Computed values

We ran rev-vdW-DF2//r2SCAN+rVV10 on F$_{2}$ on α-cristobalite SiO$_{2}$(101) with 2.4 trimethylsiloxy and 2.4 OH groups per nm² (associative (non-dissociative) adsorption at 0.61 nm⁻²) (remark: not checked against measurements; one of several forms of this termination; at best metastable, as a reacted form is lower in r2SCAN+rVV10) and found that its adsorption energy (negative if bound) is -0.23 eV.
When SiH$_{2}$Cl$_{2}$/Si(100)-p(2×2), clean surface with buckled dimers (associative (non-dissociative) adsorption at 0.85 nm⁻²) is calculated with ωB97M-V//r2SCAN+rVV10 (remark: the same calculation in r2SCAN+rVV10 missed its lab check; at best metastable, as a reacted form is lower in r2SCAN+rVV10), the adsorption energy (negative if bound) is -0.61 eV.
We ran HSE06-D3//r2SCAN+rVV10 on acetylacetone (enol) adsorbed on amorphous Al2O3 with 7.2 OH per nm² (associative (non-dissociative) adsorption at 0.90 nm⁻²) (remark: not checked against measurements; one small patch, and a learned potential made the glass; the surface is metastable, as it has a lower form) and found that its adsorption energy (negative if bound) is -1.40 eV.
When 1,2,4-triazole adsorbed on bare TiN(100) (associative (non-dissociative) adsorption at 0.86 nm⁻²) is calculated with vdW-DF2 (remark: the same calculation in r2SCAN+rVV10 missed its lab check), the adsorption energy (negative if bound) is -0.94 eV.
We ran r2SCAN+rVV10 on Cr(CO)6 adsorbed on bare NiSi(010), in the setting Pnma, whose b is the shortest axis (coverage 0.89 per nm², intact) (remark: not checked against measurements; the thin slab distorts; the surface is metastable, as it has a lower form; at best metastable, as a reacted form is lower in r2SCAN+rVV10) and found that its adsorption energy (negative if bound) is -1.05 eV.
When the NHNH/Mo(110) adsorption system is calculated with rev-vdW-DF2 (remark: this method missed its lab check), the adsorption energy (negative if bound) is -3.71 eV and the formation energy (against NH3(g) and H2(g)) is -0.47 eV.
We ran RPBE-D3//r2SCAN+rVV10 on CF$_{2}$ adsorbed at the fluorinated ($\bar{1}$11) face of monoclinic HfO$_{2}$, 18.3 F per square nanometre (associative (non-dissociative) adsorption at 0.76 nm⁻²) (remark: not checked against measurements; the surface is metastable, as it has a lower form) and found that its adsorption energy (negative if bound) is -0.49 eV.
When HfCp2Me2 adsorbed on Si0.5Ge0.5(100)-(2×1), with one H on each dimer atom (associative (non-dissociative) adsorption at 0.82 nm⁻²) is calculated with r2SCAN+rVV10 (remark: not checked against measurements; one random arrangement of the alloy), the adsorption energy (negative if bound) is -0.56 eV.
We ran optB88-vdW//rev-vdW-DF2 on the SiH$_{3}$OC(CH$_{3}$)(CHC(CH$_{3}$)(O)) adsorbate on Ni(111) (remark: the same calculation in rev-vdW-DF2 missed its lab check; a lower, chelated state may have been missed; some starts fell apart, so it may be short-lived) and found that its adsorption energy (negative if bound) is -0.94 eV and its formation energy (against CH4(g), H2O(g), SiH4(g) and H2(g)) is 4.06 eV.
We ran rev-vdW-DF2//r2SCAN+rVV10 on CHF$_{3}$ on clean β-Si$_{3}$N$_{4}$(0001) (associative (non-dissociative) adsorption at 0.67 nm⁻²) (remark: not checked against measurements; the surface is metastable, as it has a lower form; at best metastable, as a reacted form is lower in r2SCAN+rVV10) and found that its adsorption energy (negative if bound) is -0.73 eV.
We ran rev-vdW-DF2 on cyclo[C(CH2)CHCHCHCH] adsorbed on Rh(211) (remark: this method missed its lab check) and found that its adsorption energy (negative if bound) is -3.72 eV and its formation energy (against CH4(g) and H2(g)) is 4.12 eV.
When BuOH adsorbed on bare RuO2(110) (associative (non-dissociative) adsorption at 0.85 nm⁻²) is calculated with r2SCAN+rVV10 (remark: this method missed its lab check; the slab's magnetism is unchecked; the slab's magnetism is probably much exaggerated), the adsorption energy (negative if bound) is -2.19 eV.
We ran HSE06-D3//r2SCAN+rVV10 on Hf(NEtMe)4 adsorbed on a free monolayer of WSe2 (coverage 0.66 per nm², intact) (remark: not checked against measurements) and found that its adsorption energy (negative if bound) is -1.37 eV.
We ran rev-vdW-DF2 on BH$_{2}$N(C(CH$_{3}$)(NCH$_{3}$))(CH$_{3}$)(ads) on Ru(0001) (remark: this method missed its lab check) and found that its adsorption energy (negative if bound) is -3.47 eV and its formation energy (against BH3(g), NH3(g), CH4(g) and H2(g)) is -0.38 eV.
When HCl(ads) on θ-CuAl$_{2}$(001) (Al-term., 9.6 Cl/nm² preadsorbed) (surface cell area 1.46 nm²) is calculated with rev-vdW-DF2 (remark: this method missed its lab check on clean surfaces; the surface itself rearranges; the layer has a lower arrangement that the search missed; may include a further rebuilding of the surface), the adsorption energy (negative if bound) is -0.37 eV.
We ran ωB97M-V//r2SCAN+rVV10 on phenol adsorbed on hydroxylated anatase TiO2(001), with 4.7 terminal OH per nm² (associative (non-dissociative) adsorption at 0.78 nm⁻²) (remark: not checked against measurements; the real surface's reconstruction is left out) and found that its adsorption energy (negative if bound) is -0.96 eV.